{"formula": "ε-I4Te", "expt.": "I4Te (phase not stated): formation enthalpy = -35.9 kJ/mol (298.15 K, heat of solution)", "xc": "r²SCAN-L", "formation energy per atom [eV atom⁻¹]": -0.12}
{"formula": "Ba3GeS5", "sg": "No. 62", "xc": "vdW-DF3-opt2", "formation energy per atom [eV atom⁻¹]": -1.73}
{"formula": "ZnIn2Te4", "sg": "I-4", "xc": "revTPSS", "formation energy per atom [eV atom⁻¹]": -0.32}
{"formula": "Th2S3", "sg": "Pnma", "expt.": "formation enthalpy = -262 kcal/mol (298 K)", "xc": "vdW-DF-cx", "formation energy per atom [eV atom⁻¹]": -2.08}
{"formula": "Li2O3Si", "sg": "No. 36", "expt.": "formation enthalpy = -390 kcal/mol (298 K, crystalline, from the elements)", "xc": "rev-vdW-DF2", "formation energy per atom [eV atom⁻¹]": -2.66}
{"formula": "OSTh", "sg": "No. 129", "xc": "RPBE", "formation energy per atom [eV atom⁻¹]": -2.87}
{"formula": "SrBi2O6", "sg": "P-31m", "xc": "DFT-PBEsol", "formation energy per atom [eV atom⁻¹]": -1.43}
{"formula": "corundum-type O3V2", "sg": "No. 167", "expt.": "formation enthalpy = -290 kcal/mol (298 K)", "xc": "r²SCAN+D4", "formation energy per atom [eV atom⁻¹]": -2.70}
{"formula": "Mo2S3", "sg": "No. 11", "expt.": "formation enthalpy = -102 kcal/mol (298 K)", "xc": "MACE-MPA-0 (a learned potential that was trained on PBE), at its own relaxed structure and not DFT's", "formation energy per atom [eV atom⁻¹]": -0.69}
{"formula": "UAl3", "sg": "Pm-3m", "expt.": "formation enthalpy = -27.3 kcal/mol (298 K)", "xc": "r²SCAN-L", "formation energy per atom [eV atom⁻¹]": -0.42}
{"formula": "Na2O11Ta4", "sg": "No. 167", "xc": "DFT (r2SCAN)", "formation energy per atom [eV atom⁻¹]": -2.99}
{"formula": "sulvanite-type Cu3NbSe4", "xc": "HSE06+D3", "formation energy per atom [eV atom⁻¹]": -0.53}